## La-Ga-Al compound La6GaAl (I4/mmm)
r2SCAN meta-GGA results
Drude plasma frequency: 3.03 eV
r.m.s. Fermi speed: 3.51 ×10⁵ m/s
ρλ: 21.1 ×10⁻¹⁶ Ω m²
lowest free-carrier plasma energy: 1.47 eV
maximum plasma energy ħω_p: 3.56 eV
resistivity scaling figure of merit ρλ for the best axis: 15.9 ×10⁻¹⁶ Ω m²

## Ni-Zn compound Ni2Zn (P2/m)
r2SCAN meta-GGA results
nearest-neighbour Ni–Ni distance: 2.47 Å
minimum nickel–zinc bond distance d_min: 2.47 Å

## calcium silver cobalt fluoride (CaAgCoF6) (Cc)
r2SCAN+U results
CBM effective mass: 25.00 m₀

## Y2NbPt4Ge3 (P-4m2)
r2SCAN meta-GGA results
Drude plasma frequency: 2.25 eV
r.m.s. Fermi speed: 2.47 ×10⁵ m/s
ρλ: 28.2 ×10⁻¹⁶ Ω m²
lowest free-carrier plasma energy: 1.84 eV
maximum plasma energy ħω_p: 2.43 eV
resistivity scaling figure of merit ρλ for the best axis: 24.8 ×10⁻¹⁶ Ω m²

## C16H15NOS (Cc)
HSE06 hybrid DFT results
calculated electronic band gap: 4.6 eV

## Ti4AuGeC2 (P-6m2)
r2SCAN meta-GGA results
reflectance at a wavelength of 450 nm: 45 %
reflectance at a wavelength of 550 nm: 52 %
reflectance at a wavelength of 633 nm: 46 %
reflectance at a wavelength of 650 nm: 47 %

## NdMnSbO (P4/nmm)
r2SCAN meta-GGA results
enthalpy of formation: -1.9 eV/atom

## lithium iron tungsten oxide (LiFeW2O8) (C2/c)
r2SCAN+U results
principal EFG component Vzz at the W site: 22.3 ×10²¹ V/m²
asymmetry parameter η of the W EFG tensor: 0.26

## Pd-Zn compound Pd5Zn (C2/m)
r2SCAN meta-GGA results
volume: 15 Å^3/atom

## HfZr8 (P6/mmm)
r2SCAN meta-GGA results
avg. Bader charge (Hf): 0.36 e
avg. Bader charge (Zr): -0.05 e

## Ti5O (C2/c)
r2SCAN meta-GGA results
avg. Bader charge (Ti): 0.30 e
avg. Bader charge (O): -1.50 e

## Sr-La-Au compound SrLaAu10 (Pmmm)
r2SCAN meta-GGA results
volume-normalised absorption cross-section of a small spherical particle in water over 400–700 nm: 27 μm²/μm³
volume-normalised absorption cross-section of a small spherical particle in water over 700–1350 nm: 5.5 μm²/μm³